Simulation summary

Formula	Space group	Case	Theory	Remark	Result
AgCdGaTe3	Cm	(010) surface, 8.9 Å film	HISS+SOC	-	calculated Eg 2.25 eV
Ag4Al3	Immm	(100) surface, 7.6 Å film	WC	-	calculated Eg 0.00 eV
ordered Sb₂Se₁.₅Te₁.₅	Immm, orthorhombic	-	PET-OMAD-S (machine-learned potential)	-	lowest optical-branch frequency at the BZ center (negative for an imaginary mode) -29.70 cm-1
ZrTa₂Ir₂Ga₂	R3̄m, rhombohedral	(101̄1) surface, 11.1 Å thick film	r2SCAN	-	work function φ 4.63 eV
Mg₄YAg	Pmma, orthorhombic	(001) surface, 22.9 Å thick film	PBEsol	-	D(E) averaged from about 0.2 eV below to about 0.2 eV above EF 0.598 states/eV per atom
La₃Ga₃Ge	Imm2, orthorhombic	(010) surface, 11.1 Å thick film	HSE06	-	calculated Eg 0.00 eV
RhPd₁₂Ag₃	P4/mmm, tetragonal	neutral palladium vacancy defect (site 2 of 5), cell size N_atoms = 32	r2SCAN	doubtful	D(E) averaged from about 0.4 eV below to about 0.4 eV above EF 0.971 states/eV per atom; net spin magnetic moment per cell 8.895 μ_B
cotunnite HfO₂	-	tungsten substituting for hafnium, 1 out of 8	LDA	-	net spin magnetic moment per cell 2 μ_B; maximum spin magnetic moment on a single atom 1.336 μ_B